DFT results

Compound, Symmetry, Theory, Result
CaGeBr, R-3m, r2SCAN+rVV10, in-plane (ab) hole effective mass 0.86 m0; hole mass parallel to the c-axis 0.41 m0
LuPSe4, P-1, r2SCAN+rVV10, hole effective mass at 6° from the normal to the ac plane 0.78 m0; hole effective mass mh* at 9° from [001] 1.6 m0; effective mass of holes at 8° to the a-axis 3.6 m0
CuCoFeF6, P4_2nm, r2SCAN+U, in-plane (ab) hole effective mass 13 m0; hole mass parallel to the c-axis 7.7 m0
SrYCr2O8, F222, r2SCAN+U, mh* (∥ a) 5.2 m0; hole mass parallel to the c-axis 6.7 m0